Simulation summary

Fe3B2 [P4/mbm], at 3 GPa / PBEsol+DMFT / largest paramagnetic-state d-shell local moment at long times: 1.056 μ_B / largest instantaneous d-electron local moment: 2.006 μ_B / mass enhancement factor: 2.623
TiIr [Pm-3m], at 12 GPa / PBEsol+DMFT / largest paramagnetic-state d-shell local moment at long times: 0.173 μ_B / largest instantaneous d-electron local moment: 1.588 μ_B / mass enhancement factor: 1.108
Mn2IrNi3Ga2 [P-4m2] / PBEsol+DMFT / largest paramagnetic-state d-shell local moment at long times: 3.411 μ_B / largest instantaneous d-electron local moment: 3.595 μ_B
FeRh4ZnPb2 [P4/mmm] / PBEsol+DMFT / largest paramagnetic-state d-shell local moment at long times: 2.939 μ_B / largest instantaneous d-electron local moment: 3.058 μ_B
Fe13Ge3 [Pm-3m] / PBEsol+DMFT / largest paramagnetic-state d-shell local moment at long times: 2.311 μ_B / largest instantaneous d-electron local moment: 2.574 μ_B
ruthenium monoboride [Immm] / PBEsol+DMFT / largest paramagnetic-state d-shell local moment at long times: 0.056 μ_B / largest instantaneous d-electron local moment: 1.511 μ_B / mass enhancement factor: 1.140
TiAu4 [I4/m], ε_biax = -1% in the (001) plane / PBEsol+DMFT / largest paramagnetic-state d-shell local moment at long times: 0.351 μ_B / largest instantaneous d-electron local moment: 1.688 μ_B / mass enhancement factor: 1.287
Rh4Co5Ni [P-6m2] / PBEsol+DMFT / largest paramagnetic-state d-shell local moment at long times: 0.950 μ_B / largest instantaneous d-electron local moment: 1.688 μ_B / mass enhancement factor: 2.153
Fe2Ni12AlGa [I4/mmm] / PBEsol+DMFT / largest paramagnetic-state d-shell local moment at long times: 2.505 μ_B / largest instantaneous d-electron local moment: 2.748 μ_B
Sc6RuS2 [P-62m] / PBEsol+DMFT / largest paramagnetic-state d-shell local moment at long times: 0.036 μ_B / largest instantaneous d-electron local moment: 1.477 μ_B / mass enhancement factor: 1.013
Zr4Nb4Mo [I4/mmm] / PBEsol+DMFT / largest paramagnetic-state d-shell local moment at long times: 0.153 μ_B / largest instantaneous d-electron local moment: 1.758 μ_B / mass enhancement factor: 1.074
Fe3CoPt4 [P4/mmm] / PBEsol+DMFT / largest paramagnetic-state d-shell local moment at long times: 2.548 μ_B / largest instantaneous d-electron local moment: 2.799 μ_B
Sn2TiTe2Se4 [C2/m], ε_biax = -2% in the (001) plane / PBEsol+DMFT / largest paramagnetic-state d-shell local moment at long times: 0.100 μ_B / largest instantaneous d-electron local moment: 1.453 μ_B / mass enhancement factor: 1.045
MgRh4Al3 [P4/mmm] / PBEsol+DMFT / largest paramagnetic-state d-shell local moment at long times: 0.000 μ_B / largest instantaneous d-electron local moment: 1.092 μ_B / mass enhancement factor: 1.078
MnFe2Al3 [Cmmm], at 8 GPa / PBEsol+DMFT / largest paramagnetic-state d-shell local moment at long times: 2.272 μ_B / largest instantaneous d-electron local moment: 2.706 μ_B
AgMnSi [P4/nmm] / PBEsol+DMFT / largest paramagnetic-state d-shell local moment at long times: 2.174 μ_B / largest instantaneous d-electron local moment: 2.738 μ_B